Calculated properties

Compound  System  Theory  Remark  Result
N at the Σ5 (310)[001] symmetric tilt grain boundary in fcc Cu  interstitial, 4.95 solute atoms per nm²  LAK + Landauer transport  the same calculation in r2SCAN missed its lab check on pure metals' clean boundaries; may not be converged  specific resistance added to the clean boundary's 0.827 fΩ m²; specific resistance 0.984 fΩ m²; mean electron reflection probability 52.9 %; Landauer conductance per area 0.5371 ×10¹⁵ S/m²
O at the Σ11(113)[1-10] STGB in bcc Mo  interstitial solute, 1.01×10¹⁴ atoms/cm²  r2SCAN + Landauer transport  this method missed its lab check on pure metals' clean boundaries; may not be converged  specific resistance added to the clean boundary's 0.086 fΩ m²; specific resistance 0.944 fΩ m²; mean electron reflection probability 53.5 %; Landauer conductance per area 0.5668 ×10¹⁵ S/m²
interstitial C at the asymmetric 70° grain boundary (10 -6 -4 1)/(8 -6 -2 -9) in hcp Ru  site ranked 39 of 94 from the most stable by a learned potential, 0.99 solute atoms per nm²  LAK + Landauer transport  the same calculation in r2SCAN missed its lab check on pure metals' clean boundaries  specific resistance added to the clean boundary's 0.055 fΩ m²; specific resistance 0.820 fΩ m²; mean electron reflection probability (incident from the (10 -6 -4 1) grain) 53.7 %; mean electron reflection probability (incident from the (8 -6 -2 -9) grain) 59.2 %; Landauer conductance per area 0.6882 ×10¹⁵ S/m²
Si at the Σ7(321)[-111] symmetric tilt GB in fcc Rh  substitutional solute on the Rh site, 3.7 atoms nm⁻²  PBEsol + Landauer transport  the same calculation in r2SCAN missed its lab check on pure metals' clean boundaries; the solute changed the boundary's structure; may not be converged  specific resistance added to the clean boundary's -0.047 fΩ m²; specific resistance 0.459 fΩ m²; mean electron reflection probability 51.3 %; Landauer conductance per area 1.117 ×10¹⁵ S/m²